First-principles data

crystal	symmetry	functional	net magnetic moment μ [Bohr magnetons per atom]
HoFe3Cu2	P6/mmm	PBEsol+SOC	1.56